AlIn3N4 (space group Cm, #8) by DFT (PBE) → mixing enthalpy with respect to P63mc InN and P63mc AlN 68.50 meV/atom